When the (10-10) surface of MoNbAs2 (P-3m1) (5.8 Å film) is calculated with RPBE, the electron work function is 4.52 eV.